{"formula": "OsSc₃C₄", "sg": "Immm", "case": "relaxed using the r2SCAN functional, a the shortest axis and c the longest", "xc": "HSE06 + Boltzmann transport with a constant relaxation time", "remark": "the same calculation in r2SCAN missed its lab check on Hall coefficients for a constant mean free path; the mean Hall coefficient's sign depends on the scattering that is assumed; so anisotropic that a polycrystal's value can lie far from the mean", "ordinary weak-field Hall coefficient at 295 K (negative if electron-like) (field along a) [×10⁻¹⁰ m³/C]": -3.63, "ordinary weak-field Hall coefficient at 295 K (negative if electron-like) (field along b) [×10⁻¹⁰ m³/C]": 5.87, "ordinary weak-field Hall coefficient at 295 K (negative if electron-like) (field along c) [×10⁻¹⁰ m³/C]": -1.45, "ordinary weak-field Hall coefficient at 295 K (negative if electron-like) (averaged over directions) [×10⁻¹⁰ m³/C]": 0.263}
{"formula": "baddeleyite (ZrO₂)", "case": "defect pair of an oxygen monovacancy and an oxygen monovacancy (V_O–V_O), energetically preferred configuration in each charge state", "xc": "HSE06", "remark": "the supercell may bias an open shell's anisotropy; not checked against measurements", "slope of the formation energy with tensile biaxial strain in the (001) plane (charge +1, Fermi level at the valence band top) [meV/%]": 48, "slope of the formation energy with tensile strain under uniaxial stress along [100] (charge +1, Fermi level at the valence band top) [meV/%]": 35}
{"formula": "InGaZnO₄ (amorphous, low density, 4.75 g/cm³)", "case": "O vacancy (charge +1; the missing O was bonded to 2 In and 1 Zn; nearest metals In at 2.0 Å, In at 2.5 Å, Zn at 2.7 Å, Ga at 3.3 Å and In at 3.6 Å)", "xc": "LAK on r2SCAN geometries", "remark": "not checked against measurements; a learned potential made the glass; this form is never the stable one in HSE06", "standard deviation of the whole ESR pattern from In, Ga and H hyperfine splittings [mT]": 488.9, "standard deviation of the whole ESR pattern from In, Ga and H hyperfine splittings (without the nucleus that adds most) [mT]": 2.7, "participation ratio of the spin (as a share of a cell of about 170 atoms)": 0.034}
{"formula": "Hf(NMe2)4 adsorbed on fluorinated monoclinic HfO2(001), with 7.6 bridging F per nm²", "case": "associative (non-dissociative) adsorption at 0.95 nm⁻²", "xc": "r2SCAN+rVV10", "remark": "one of several forms of this termination; the surface is metastable, as it has a lower form", "net Bader charge on the adsorbate [e]": 0.26, "vacuum level shift on adsorption [eV]": -1.16}
{"formula": "aqueous cleavage of the Si-N bond of Si(NHSiH3)2F-NHSiH3 (a cluster model of silicon nitride) by H2O2 (keeping its O-O bond)", "case": "3 extra explicit H2O, [etchant] = 1 M, associative pathway", "xc": "ωB97M-V/SMD//B3LYP-D4", "remark": "this method missed its lab check; ωB97M-V's Si-N barriers are far below those from measured etch rates", "gas-phase electronic part of the Gibbs energy barrier at 25 °C [kJ/mol]": -44.7, "continuum solvation part of the Gibbs energy barrier at 25 °C [kJ/mol]": 39.4, "zero-point part of the Gibbs energy barrier at 25 °C [kJ/mol]": 13.2, "thermal enthalpy part of the Gibbs energy barrier at 25 °C [kJ/mol]": -6.5, "entropic (-TΔS) part of the Gibbs energy barrier at 25 °C [kJ/mol]": 69.4}
{"formula": "clean iridium (111) surface", "case": "reaction GeH4 → GeH3* + H* (dissociative adsorption), surface cell area 1.02 nm²", "xc": "r2SCAN+rVV10", "remark": "this method missed its lab check on barriers; no saddle was found", "activation barrier (from the start of the path) [eV]": 0.00}
{"formula": "the I2 stacking fault on (0001) in a random wurtzite Ga0.75Al0.25N alloy", "case": "without segregation", "xc": "HSE06 on r2SCAN geometries", "remark": "the same calculation in r2SCAN missed its lab check", "fault energy [mJ/m²]": 88.3}
{"formula": "molybdenite (MoS₂)", "sg": "P6₃/mmc", "case": "lanthanum dopant on a molybdenum site (La_Mo)", "xc": "r2SCAN+rVV10 with HSE06 band edges", "remark": "the carriers may be the host's own; not converged with the cell's size; such peaks were too low in GaN; this method missed its lab check on levels", "emission peak if radiative (electron capture at charge 0) [eV]": 1.04}
{"formula": "gas-phase ligand exchange Al(CH3CH(CH3)O)(CH3)2 + BH3 → AlH(CH3CH(CH3)O)(CH3) + BH2CH3", "xc": "r2SCAN-D4//ωB97X-D3(BJ)", "remark": "not checked against measurements", "reaction enthalpy at 298 K [kJ/mol]": -13.0}
{"formula": "AlRh", "sg": "Pm3̄m", "case": "freestanding [100]-oriented nanowire, 1.16 nm in diameter,, 24 atoms per unit cell, composition Al₁₂Rh₁₂", "xc": "r²SCAN", "mean change in bond length on relaxing from the ideal cut [%]": -1.1, "largest distance between nuclei across the wire [Å]": 11.4}
{"formula": "C dangling bond with three Si neighbors and an added F atom near the polar 4H-SiC/SiO₂ interface", "case": "interface 2 (SiO₂ on the carbon face, (0001̄), of 4H-SiC), 0.9 Å into the 4H-SiC", "xc": "HSE06", "remark": "one site in one model; shallow levels aren't counted; a lower structure may be missing", "stable charge across the gap of 4H-SiC [e]": 0.00}
{"formula": "Ru(0001), with a quarter layer of O in hcp hollows (2×2)", "case": "Cl atom (bonded to Si; one of 2 alike) of intact adsorbed Si(nPr)Cl3, coverage 0.99 per nm²", "xc": "r2SCAN on r2SCAN+rVV10 geometries", "remark": "at best metastable, as a reacted form is lower; the hole is probably overscreened in this small cell; a charge-transfer final state, so the main line may lie higher", "Bader charge of Cl (with the core hole, counting its charge) [e]": -0.08, "adsorbate's gain of Bader electrons with the core hole (which overstates the charge transfer)": 0.53}